The (100) surface of YbRu2Ge2 (space group I4/mmm) (10.5 Å film) was studied in HSE06 hybrid DFT (remark: doubtful), where its density of states within about 0.2 eV of the Fermi level equals 0.307 states/eV per atom.